Simulation summary

Crystal	Space group	System	Method	Remark	Formation energy [eV]
Ga5In2Sb7	#1	Vac_Sb (q = 0) (site 3 of 7), 28-atom cell, chemical potentials of the pure elements	HSE	doubtful: it includes the strain energy of another functional's geometry	2.7
Ti2Zr2HfN5	#71	Vac_Zr (q = 0), 50-atom cell, chemical potentials of the pure elements	MACE-MPA-0 (machine-learned potential)	-	2.7
Mg4Y5Ag	P4/mmm	neutral Mg vacancy (8-fold site), 40-atom cell, from the pure elements	mBEEF	doubtful: it includes the strain energy of another functional's geometry	1.8
Al2In2NAs3	#38	Vac_In (q = 0) (next to 2 As and 2 N), 32-atom cell, chemical potentials of the pure elements	HSE	doubtful: it includes the strain energy of another functional's geometry	2.5
Pt3IrLa2Si4	#115	La_Pt (q = 0) (4-fold site), 40-atom cell, chemical potentials of the pure elements	r²SCAN	-	3.6
Pd4RuTi3	#123	O_i (q = 0), 32-atom cell, chemical potentials of the pure elements	r²SCAN	-	-2.0
W3TaS4Se4	#44	Se_S (q = 0) (next to 1 Ta and 2 W), 24-atom cell, chemical potentials of the pure elements	r2SCAN+D3(BJ)	-	0.6
Nb2ZrHf3N6	#187	Nb_Hf (q = 0) (site 2 of 2), 48-atom cell, chemical potentials of the pure elements	HSE	doubtful: it includes the strain energy of another functional's geometry	1.2
Ga6P3As2Sb	#6	Vac_As (q = 0) (site 2 of 2), 24-atom cell, chemical potentials of the pure elements	GGA-PBEsol	-	2.9
PbLi2GeCl6	#146	Ge_Cl (q = 0) (site 2 of 2), 40-atom cell, chemical potentials of the pure elements	HSE	-	4.3
La3CaTe4	#65	Vac_Te (q = 0) (next to 2 Ca and 4 La), 32-atom cell, chemical potentials of the pure elements	r²SCAN	-	4.5
InAgBaP2	#12	Vac_In (q = 0), 30-atom cell, chemical potentials of the pure elements	GGA-PBEsol	doubtful	2.0